Calculated properties

| compound | symmetry | case | theory | remark | result |
|---|---|---|---|---|---|
| OH-terminated α-cristobalite SiO₂(101) with 4.9 single Si-OH groups per nm² | - | band of the bend of CH bonded to two C and Ru (mixed with the C-C stretch of CH bonded to two C and Ru; the 3rd highest in wavenumber of 5 such; 2 modes per cell) at the reacting site after the step O-H* + Ru(EtCp)(dmpd) → O-Ru(EtCp)* + Hdmpd (dmpd = 2,4-dimethylpentadienyl), 1.6 nm² cell | r2SCAN+rVV10 | such values missed their lab check in r2SCAN+rVV10; the product may have lower forms | harmonic wavenumber of the lowest mode in the band 1208 cm⁻¹; highest harmonic frequency in the band 1238 cm⁻¹ |
| amorphous HfO₂ with 6.7 OH per 100 Å² of surface | - | reaction O-[C4H12NSi]* + HfCp2Cl2 → O-Hf(C5H5)2Cl* + [C4H12NSi]Cl (HfCp2Cl2 = dichlorobis(cyclopentadienyl)hafnium) at a full inhibitor layer of bis(dimethylamino)dimethylsilane (bound by SiMe2(NMe2)2 + H* → SiC4H12N* + C2H7N; 1.7 per nm²), less one molecule per cell,, 1.19 nm² cell | optB88-vdW//r2SCAN+rVV10 | not checked against measurements; an unconfirmed saddle; one patch of a glass that a learned potential made | TS energy relative to separated reactants 1.02 eV; activation barrier from the adsorbed state 2.58 eV |
| gaseous In(CH2tBu)Cl2 | - | name: dichloro(neopentyl)indium | ωB97M-V//ωB97X-D3(BJ) | not checked against measurements; the ion is at best metastable | adiabatic ionization potential 9.16 eV |
| Zr₃Al₄C₆ | R-3m, no. 166 | r2SCAN structure | LAK + Boltzmann transport with a constant mean free path | not checked against measurements | orbital MR (B ⊥ I, Bλ = 100 T nm, three-axis average) 3.1 %; orbital MR (B ⊥ I, Bλ = 1000 T nm, three-axis average) 91 %; orbital Δρ_∥/ρ_0 averaged over three axes at Bℓ = 100 T·nm 1.5 %; orbital Δρ_∥/ρ_0 averaged over three axes at Bℓ = 1000 T·nm 29 % |
| SiCl(OH)⁺ + Cl + 2e⁻ channel in electron ionization of gaseous SiCl₂(OH) | - | - | CCSD(T)//ωB97X-D3(BJ) | not checked against measurements | thermodynamic threshold (T = 0 K) 12.09 eV |
| 3C-GaP | - | molybdenum incorporated on the gallium sublattice, charge -1, no free-carrier scattering, 1e20 defects/cm³ | PBEsol (partly with r2SCAN force constants) + T-matrix and Boltzmann transport | the same calculation in r2SCAN missed its lab check on dopants that give free carriers; the defect's scattering is probably a little low; from a small supercell, whose images affect the defect strongly | reduction in lattice thermal conductivity at 300 K 32 %; extra thermal resistivity at T = 300 K 4.8 m K/kW |
| gas-phase dissociative ionization e⁻ + Mo(O)Et → MoO + C2H5⁺ + 2 e⁻ | - | - | PBE0-D3(BJ)//ωB97X-D3(BJ) | not checked against measurements | thermodynamic threshold (T = 0 K) 10.80 eV |
| diamond cubic Si | Fd-3m, no. 227 | carbon–tin defect pair (C_Si–Sn_Si), charge 0, C3v symmetry, local vibrational mode: the 2nd highest of 2 | r2SCAN | - | fraction of the mode's kinetic energy localized on the defect's C atom 0.77; fraction of the mode's kinetic energy on a Si atom 1.98 Å from the defect's C atom (largest fraction among 3 such atoms) 0.05; 2nd largest fractional contribution to the mode kinetic energy among the 3 Si neighbours 1.98 Å away from the C of the defect 0.05; squared amplitude of the normalised mass-weighted eigenvector on a Si atom 1.98 Å from the defect C, 3rd largest of 3 such values 0.05; tilt of the defect C atom's oscillation direction away from ⟨111⟩ 1 ° |